Task: estimate the DFT (r2SCAN) result for an O vacancy with one H 3.6 Å away (charge 0; as H on metal; the missing O was bonded to 2 Ga and 1 Zn; the metals nearest to the vacant site are Ga at 1.6 Å, Ga at 1.8 Å, Zn at 2.1 Å, Ga at 3.2 Å and Ga at 3.3 Å) in amorphous Ga-Zn oxide (Ga:Zn = 2:1) (remark: not checked against measurements; a learned potential made the glass; this form is never the stable one in HSE06).
Answer: root-mean-square width of the entire electron spin resonance spectrum arising from indium, gallium and hydrogen hyperfine interactions 52.3 mT, standard deviation of the complete electron paramagnetic resonance line shape from hyperfine coupling to all indium, gallium and hydrogen nuclei but the single largest contributor 32.1 mT and spin PR (fraction of the ~170-atom supercell) 0.048

Q: What does ωB97X-D3(BJ) give for the gas-phase abstraction Ir(acac)3 + CH3 → Ir(CH3C(O)CHC(CH2)O)(acac)2 + CH4 (acac: acetylacetonate)?
A: The q$_{Hirshfeld}$(Ir) in product 1 is 0.37 e, the newly formed C–H bond distance in product 2 is 1.10 angstrom, the Mayer bond order between the newly bonded C and H atoms in the second product is 1.00 and the Hirshfeld charge at the C center of the second product is -0.17 e.

Task: estimate the DFT (r2SCAN) result for a pair made of an interstitial Fe atom and a substitutional Au atom (Fe$_{\mathrm{i}}$–Au$_{\mathrm{Si}}$) in Si (most favourable atomic arrangement for each defect charge) (remark: the spin is unsure).
Answer: E(0/1+) - E$_{VBM}$ 0.26 eV, pressure coefficient of the (+1/0) charge transition level with respect to the valence band edge 1 meV/GPa and pressure coefficient of the energy separation from the (+1/0) level up to the CBM -18 meV/GPa

Q: What does hybrid DFT (HSE06) give for substitutional Rh on the Hf site (Rh$_{\mathrm{Hf}}$) in HfZrO$_{4}$ (space group #7) (total magnetization (μB): 1 for q = -2, 0 for q = -3, metastable minimum for q = -3) (remark: a lower electronic state was found; one vibration describes it poorly; the host also self-traps holes; such barriers missed their lab check, and real ones can be far lower)?
A: The Marcus barrier height for hole trapping at the defect with charge -3 is 2.02 eV.

Task: estimate the RPBE//rev-vdW-DF2 result for atomic N adsorbed on Si-terminated CoSi2(111) precovered with 5.4 SiCl per nm² (1.12 nm² cell) (remark: the same calculation in rev-vdW-DF2 missed its lab check on clean surfaces; the surface itself rearranges).
Answer: ΔE$_{ads}$ relative to the clean surface (positive = weaker adsorption) 0.32 eV

Task: estimate the r2SCAN+rVV10 result for trimethylgallium (TMG) on pristine GaP(110) (undissociated, 0.80 molecules/nm²) (remark: at best metastable, as a reacted form is lower in r2SCAN+rVV10).
Answer: net Bader charge of the adsorbate -0.07 e and adsorption-induced vacuum level shift -0.09 eV

Q: What does LAK on r2SCAN geometries give for a Zn atom (bonded to 4 O at 1.88 to 2.02 Å) in a-InGaZnO (In:Ga:Zn = 5:1:6) (undefected host, quenched structure no. 6) (remark: such values missed their lab check; a learned potential made the glass)?
A: The C_Q (e²qQ/h) of ⁶⁷Zn is 25.0 MHz.

Q: What does DD-PBE0 on HSE06 geometries give for a pair made of substitutional La on the Al site and substitutional F on the O site (La$_{\mathrm{Al}}$–F$_{\mathrm{O}}$) in α-Al$_{2}$O$_{3}$ (space group #167) (charge 0, spin 1/2, about C1 symmetry, nucleus: O with 4 Al at 1.87 to 2.01 Å, 1.9 Å from the atom with the most spin) (remark: this charge is never the stable one)?
A: The ¹⁷O Fermi contact term is -65.7 MHz, the axial component of the ¹⁷O hyperfine tensor, (A∥ − A$_{iso}$)/2 is -5.20 MHz, the nuclear quadrupole coupling constant of ¹⁷O is 1.70 MHz and the Voronoi spin population of the atom is 0.053 electrons.

Q: What does DFT (PBEsol) give for carbon diffusion in the Cu lattice (remark: the same calculation in r2SCAN missed its lab check)?
A: The ΔE$_{sub}$ of C relative to the most stable C state there is 1.09 eV and the relative stability of the C interstitial (energy above the lowest-energy C state there) is 0.00 eV.

Q: What does hybrid DFT (HSE06) give for a Si dangling bond (backed by three O) with added S near the interface of SiO2 on the polar faces of 4H-SiC (4.6 Å into the amorphous SiO2 from interface 1, the Si face, (0001), of 4H-SiC against SiO2) (remark: one site in one model; a lower structure may be missing; this method missed its lab check)?
A: The position of the 0/-1 charge transition level relative to the valence-band maximum of 4H-SiC is 1.88 eV.

Task: estimate the DFT (LDA) result for polar orthorhombic (Pca21) HfO2 with Al on 6.25% of the cation sites and Ta on 6.25% of the cation sites ((001) film at -2% biaxial strain, one quasi-random Hf28Al2Ta2O64 cell, uniform polarization reversal with oxygen crossing the cation planes, through Pbcm) (remark: not checked against measurements).
Answer: energy barrier to polarisation reversal, ΔE$_{b}$ 139.2 meV per formula unit, energy of the switched state relative to the initial state, with the dopant sites unchanged 0.7 meV per formula unit and P$_{s}$ = ΔP/2 along the c axis 71.2 μC/cm2

Task: estimate the hybrid DFT (HSE06) result for C-for-O substitution with extra H near the interface of a-SiO$_{2}$ capping a-InGaZnO$_{4}$ (model 2) (d$_{int}$ = 1.9 Å (in a-InGaZnO$_{4}$, from interface #1)) (remark: one site in one model; a metastable level; this method missed its lab check).
Answer: trap energy E$_{T}$ − E$_{V}$ for the +2/+1 transition, with respect to the a-InGaZnO$_{4}$ valence band 1.44 eV

Task: estimate the DFT (r2SCAN) result for a free-standing 0.57 nm diameter [010] nanowire of Ni2Si (space group Pnma) (9 atoms per repeat, as Ni6Si3, 300 K, current along the wire) (remark: not checked against measurements; magnetic here, unlike the bulk, perhaps spuriously; functionals differ widely on its moments; another spin state competes).
Answer: ballistic conductance G$_{b}$ with E$_{F}$ shifted by -0.2 eV 1.96 G₀, ballistic conductance G$_{b}$ with E$_{F}$ shifted by -0.1 eV 1.69 G₀, ballistic conductance G$_{b}$ with E$_{F}$ shifted by +0.1 eV 2.96 G₀ and ballistic conductance G$_{b}$ with E$_{F}$ shifted by +0.2 eV 2.09 G₀

Q: What does r2SCAN+rVV10 give for pyridine adsorbed on GaAs(110), with one OH on each top Ga and one H on each top As (undissociated, 0.74 molecules/nm²) (remark: not checked against measurements; the surface is metastable, as it has a lower form)?
A: The adsorption energy E$_{ads}$ (negative = exothermic) is -0.74 eV.

Q: What does r2SCAN on HSE06 geometries give for a pair made of substitutional Ga on the Ge site and substitutional Al on the Ge site (Ga$_{\mathrm{Ge}}$–Al$_{\mathrm{Ge}}$) in rutile GeO$_{2}$ (space group #136) (charge 0, spin 1, about Cs symmetry, nucleus: O with 1 Ge at 1.95 Å, 1 Al at 2.00 Å and 1 Ga at 2.06 Å, with the most spin) (remark: in a test radical the isotropic part was over 25% off the all-electron value)?
A: The ¹⁷O Fermi contact term is -45.4 MHz and the axial component of the ¹⁷O hyperfine tensor, (A∥ − A$_{iso}$)/2 is -55.5 MHz.

Task: estimate the HSE06 on r2SCAN geometries result for an In atom (neighbours O at 2.10, 2.10, 2.12, 2.12 and 2.13 Å; nearest metal Ga at 3.23 Å; 4.43 Å from the defect) at an O vacancy holding one H (charge 0; as H on metal; the missing O was bonded to 3 Ga and 1 Zn; nearest metals Ga at 1.7 Å, Ga at 1.9 Å, Ga at 2.5 Å, Zn at 2.7 Å and Ga at 3.6 Å) in a-InGaZnO (In:Ga:Zn = 1:4:1) (remark: not checked against measurements; a learned potential made the glass; it may ionize in a larger cell; this method's Ga and In couplings were 30 to 70% too small in two measured radicals; the isotropic part lacks core polarization; this form is never the stable one in HSE06).
Answer: ¹¹⁵In isotropic hyperfine coupling constant 54.0 MHz, smallest-magnitude principal value of the ¹¹⁵In hyperfine tensor 53.3 MHz, middle eigenvalue of the In-115 hyperfine matrix (ordered by magnitude) 53.4 MHz and ¹¹⁵In HFCC (largest-magnitude principal component) 55.1 MHz

Q: What does ωB97X-D3(BJ) give for the exit-channel complex of the protolysis Rh(CH$_{2}$CHCH$_{2}$)(CO)$_{2}$(g) + HBr(g) → RhBr(CO)$_{2}$(g) + CH$_{3}$CHCH$_{2}$(g) (S = 0)?
A: The entropy change from the isolated reactants at 298 K and 1 bar is -130.6 J/(mol K) and the overall charge on the first reactant's atoms by Hirshfeld (stockholder) partitioning is 0.28 e.

Task: estimate the TASK on r2SCAN+rVV10 geometries result for 2H-MoS$_{2}$:Ti (P63/mmc, [Ti] = 3.7×10²⁰ cm⁻³, 2% of Mo sites) (bulk layered compound, periodic impurities in the neutral charge state, lattice vectors from r2SCAN+rVV10 before doping, SOC off) (remark: not checked against measurements; its carriers just fill a band of the ordered array, and might be free in a random alloy).
Answer: energy of the conduction valley at K relative to the valley between Γ and K (undoped host) -0.072 eV and change on doping in the energy of the conduction valley at K relative to the valley between Γ and K 0.003 eV

Task: estimate the DFT (r2SCAN) result for InN (space group #186) (B4 structure, fully relaxed (pure) shear in the (0001)[1$\bar{1}$00] system).
Answer: relative volume change at 21% shear strain -1.6 %, relative volume change at 24.5% shear strain -2.3 %, relative volume change at 28% shear strain -3.1 %, relative volume change at 31.5% shear strain -4.0 %, relative volume change at 33.5% shear strain -4.5 % and relative volume change at 35% shear strain -5.0 %

Task: estimate the RPBE on rescaled r2SCAN geometries result for the substitutional-interstitial Ti-B pair (Ti on the Ru site) in Ru (space group #194) (separated by 4.51 Å, 1 host atom adjacent to both, 6 Ru around B, 96-site supercell) (remark: not checked against measurements).
Answer: binding energy E$_{b}$ (positive values indicate an attractive interaction) 0.055 eV

Q: What does hybrid DFT (HSE06) give for Ba on Hf's site next to Nb on Hf's site in monoclinic HfO2 (space group P21/c) (charge -2, spin 1/2, about C1 symmetry, nucleus: Nb with 7 O at 1.92 to 2.38 Å, part of the defect and with the most spin) (remark: transition-metal guests' couplings missed their lab check; much of the isotropic part may be the PAW potential's error; the PAW potential put a test molecule's isotropic part far off; the orbital term is left out, and may be large)?
A: The ⁹³Nb HFC principal value (smallest in magnitude) is -136 MHz, the intermediate-magnitude principal value of the ⁹³Nb hyperfine tensor is -190 MHz, the ⁹³Nb principal hyperfine coupling constant of largest magnitude is -467 MHz and the core spin-polarization correction to the Fermi-contact hyperfine parameter a$_{iso}$ of ⁹³Nb is -47.4 MHz.

Task: estimate the ωB97M-V/SMD//B3LYP-D4 with no outer waters result for the aqueous conversion of [Ta(C5H9NO2)(OH)5] (octahedral, singlet, ligand bound by 1 carboxyl O, protonated at amine N) to [TaO(C5H9NO2)(OH)3(H2O)] (octahedral, singlet, ligand bound by 1 carboxyl O, protonated at amine N) (balanced by liquid water; ligand, in any protonation state: L-prolinate) (remark: not checked against measurements).
Answer: standard Gibbs energy difference (products − reactants) at 25 °C 0.6 kJ mol⁻¹

Q: What does LAK on r2SCAN geometries give for an O atom (bonded to 3 Ga; 3.14 Å from the defect) at an O vacancy holding one H (charge -1; as H on metal; the missing O was bonded to 1 In and 2 Ga; nearest metals Ga at 1.7 Å, In at 1.9 Å, Ga at 2.1 Å, Ga at 3.1 Å and Ga at 3.6 Å) in a-InGaO (In:Ga = 1:5) (remark: such values missed their lab check; a learned potential made the glass; metals trap two of the electrons, and in HSE06 such forms are almost never as stable as charge +1)?
A: The nuclear quadrupole coupling constant C_Q of ¹⁷O is 5.09 MHz.

Q: What does r2SCAN on r2SCAN+rVV10 geometries give for an unsupported (001) nanosheet comprising 6 cationic layers of orthorhombic Pca21-ZrO$_{2}$ (polar c axis, 1×2 supercell, 2 OH⁻ adsorbed on the positive surface and as many H⁺ on the negative, 2 La substituting for Zr and 1 O vacancy, all per 53 Å² cell, dopants in the central layers) (remark: not checked against measurements; the doped film is only metastable; includes a rearrangement of a face)?
A: The ΔE$_{sol}$(La) (hex. La$_{2}$O$_{3}$ in, monoclinic ZrO$_{2}$ out) is 0.096 eV per La.

Task: estimate the ωB97M-V/SMD//B3LYP-D4 result for the Ge–Si bond oxidation reaction between GeH$_{2}$(SiH$_{3}$)-SiH$_{3}$ (cluster representation of SiGe) and the aqueous H$_{2}$O$_{2}$/HCl system (concerted oxidation pathway, 3 extra explicit waters, 1 mol L⁻¹ pre-associated etchant) (remark: this method missed its lab check; ωB97M-V's barriers for Ge and SiGe are far above those from measured etch rates).
Answer: ΔE‡_elec(gas) contribution to ΔG‡ (25 °C) 124.1 kJ mol⁻¹, continuum solvation contribution to ΔG‡ at 25 °C -42.2 kJ mol⁻¹, zero-point vibrational energy (ZPVE) contribution to the Gibbs energy of activation at 25 °C -0.8 kJ mol⁻¹ and thermal enthalpy term in the activation free energy at 25 °C 0.1 kJ mol⁻¹

Q: What does DFT (r2SCAN) give for Cl on Se's site next to O on Se's site in 2H-WSe2 (space group P63/mmc) (2H polytype, at the measured lattice, charge +1, C3v symmetry, atom: the defect's Cl, with 3 W and 1 O as neighbours)?
A: The Einstein frequency along the stiffest axis (all other atoms fixed) is 299 cm^-1, the second-highest vibrational wavenumber from the single-atom partial Hessian (all other atoms frozen) is 248 cm^-1 and the lowest principal Einstein frequency of the atom with the rest of the lattice held fixed is 246 cm^-1.

Task: estimate the ωB97M-V/SMD//B3LYP-D4 result for the aqueous cleavage of the Ta-O bond of TaO(OH)2-OTaO(OH)2 (a cluster model of Ta2O5) by water (2 further explicit waters, in pure water, hydrolysis) (remark: this method missed its lab check; includes the metal's uptake of water; the metal may hold too few waters; forms with a further bridge, which can be much lower, were left out).
Answer: ΔE$_{elec}$ of the reactant complex vs. separated reactants -132.5 kJ mol⁻¹, relative electronic energy of the Ta–O cleavage transition state (separated reactants as zero) -75.0 kJ mol⁻¹ and ΔE$_{elec}$ of the product complex vs. separated reactants -77.8 kJ mol⁻¹

Task: estimate the harmonic transition-state theory on optB88-vdW//rev-vdW-DF2 result for Al(N(CH$_{3}$)$_{2}$)* + H* → Al* + HN(CH$_{3}$)$_{2}$* at the Al-terminated NiAl(100) surface (remark: the same calculation in rev-vdW-DF2 missed its lab check on barriers; the saddle is only one stage's, and another may be higher; DFT didn't follow the whole path).
Answer: log10(k$_{f}$/s⁻¹) at 200 °C, per site at unit coverages -1.5, log10(k$_{f}$/s⁻¹) at 300 °C, per site at unit coverages 1.3, log10(k$_{f}$/s⁻¹) at 400 °C, per site at unit coverages 3.2 and 300 °C reverse rate constant per site at unit coverages, log10(k/s⁻¹) 4.5

Q: What does ωB97M-V//ωB97X-D3(BJ) give for the gas-phase dissociative ionization e⁻ + W(CO)5(NMe3) → W(CO)4(NMe3) + CO⁺ + 2 e⁻ (remark: not checked against measurements)?
A: The thermochemical threshold at 0 K is 15.86 eV.

Task: estimate the rev-vdW-DF2//r2SCAN+rVV10 result for the reaction N(surface) + 3 HCl(g) → 3 Cl(surface) + NH3(g) on initially clean β-Si$_{3}$N$_{4}$(10$\bar{1}$0) with 2.3 N/nm² replaced by Cl (3 Cl per N) (cell area 1.32 nm²) (remark: not checked against measurements; a rebuilt layer, which a real surface needn't reach).
Answer: incremental reaction energy, averaged from 1.5 per nm² up to this coverage -4.04 eV

Task: estimate the r2SCAN+rVV10 result for a bilayer of SnSSe (Se-Sn-S from the bottom) on SnSSe (S-Sn-Se from the bottom) in AbC AcB stacking (stacking listed bottom to top, anions in uppercase) (remark: not checked against measurements).
Answer: top of the valence band at 0.08 of the distance from Γ to M referred to the vacuum level above -6.624 eV, layer-resolved VBM weight (layer 1, numbered bottom to top) 52 %, layer-resolved VBM weight (layer 2, numbered bottom to top) 48 %, CBM energy at the M point referenced to the top-surface vacuum level -5.470 eV, proportion of the conduction-band-edge state localised in layer 1 from the bottom 41 % and proportion of the conduction-band-edge state localised in layer 2 from the bottom 59 %

Task: estimate the r2SCAN on HSE06 geometries result for a pair made of an Al vacancy and substitutional Zr on the Al site (V$_{\mathrm{Al}}$–Zr$_{\mathrm{Al}}$) in AlN (charge -1, spin 1/2, about C1 symmetry, nucleus: N with 4 Al at 1.89 to 1.90 Å, 2.89 Å from the atom with the most spin, the higher in isotropic coupling's size of 2 such).
Answer: ¹⁴N NQCC -0.05 MHz and Voronoi spin population of the atom 0.037 electrons